First-principles data

| crystal | symmetry | method | volume [Å³/atom] |
|---|---|---|---|
| Nb4Co3 | P6/mmm | HISS | 14.1 |
| WPt2 | Immm | SevenNet-l3i5 (machine-learned potential) | 15.6 |
| KInIBr2 | P1 | PET-OMAD-S+D3(BJ) (machine-learned potential) | 35.0 |
| In2STe2 | Imm2 | r2SCAN+D4 | 33.2 |
| Mg6Te5Se | C2/m | DFT (r2SCAN) | 25.3 |
| Ta2NbW3 | Cmmm | DFT-PBEsol | 16.5 |
| CaFe2SiP | I4mm | DFT-PBEsol | 14.3 |
| MgCdPt4Ga2 | Cmmm | DFT-PBEsol | 15.2 |